DFT results

r2SCAN meta-GGA run on Ca8Ag2Si in No. 8 finished: formation energy = -0.18 eV atom⁻¹